DFT results

When 5-layer MoSe2 with stacking order AbA-CaC-AbA-BcB-CaC (bottom-up stacking notation, uppercase anions) is calculated with optB86b-vdW (remark: not checked against measurements), the mean electrostatic potential at layer 2's atoms minus layer 1's (from the bottom) is 57.9 mV, the mean electrostatic potential at layer 3's atoms minus layer 2's (from the bottom) is -50.2 mV, the mean electrostatic potential at layer 4's atoms minus layer 3's (from the bottom) is -52.5 mV and the mean electrostatic potential at layer 5's atoms minus layer 4's (from the bottom) is -60.1 mV. When 4L GaSe (stacking sequence AbbA CaaC BccB CbbC, from the bottom) (bottom-up stacking notation, uppercase anions) is calculated with HSE06 on r2SCAN+rVV10 geometries (remark: not checked against measurements), the mean electrostatic potential at layer 2's atoms minus layer 1's (from the bottom) is 24.0 mV, the mean electrostatic potential at layer 3's atoms minus layer 2's (from the bottom) is 15.6 mV and the mean electrostatic potential at layer 4's atoms minus layer 3's (from the bottom) is -8.7 mV. When a 6-layer stack of MoS2 in AbA BcB CaC AbA CaC AbA stacking (bottom-up stacking notation, uppercase anions) is calculated with HSE06 on r2SCAN+rVV10 geometries (remark: not checked against measurements), the mean electrostatic potential at layer 2's atoms minus layer 1's (from the bottom) is -43.3 mV, the mean electrostatic potential at layer 3's atoms minus layer 2's (from the bottom) is -51.4 mV, the mean electrostatic potential at layer 4's atoms minus layer 3's (from the bottom) is -50.7 mV, the mean electrostatic potential at layer 5's atoms minus layer 4's (from the bottom) is 49.4 mV and the mean electrostatic potential at layer 6's atoms minus layer 5's (from the bottom) is -55.9 mV.